{"compound": "(101)-oriented alpha-cristobalite SiO2 with 4.9 Q3 Si-OH surface sites per nm²", "system": "band of the C-H stretch of CH2 bonded to two C (the higher in wavenumber of 2 such; one mode per cell) at the reacting site after the step Ru(chd)(CO)3 → Ru(chd)(CO)2* + CO (chd = 1,3-cyclohexadiene), computational cell 1.6 nm² in area", "method": "DFT (PBEsol)", "remark": "the product may have lower forms", "mean length of the stretching bonds [Å]": 1.104}
{"compound": "fluorinated (-111) facet of m-HfO2 (θ_F = 18.3 nm⁻²)", "system": "F atom (bonded to B, and to Hf of the surface) of intact adsorbed BF3, adsorbed at a surface density of 0.76 × 10¹⁴ per cm²", "method": "r2SCAN+rVV10", "remark": "the surface is metastable, as it has a lower form; a bond of the surface opens", "bond length F-B [Å]": 1.47, "bond length F-Hf (to the surface) [Å]": 2.20, "height above the adsorbate-free surface's top heavy atom [Å]": -0.1}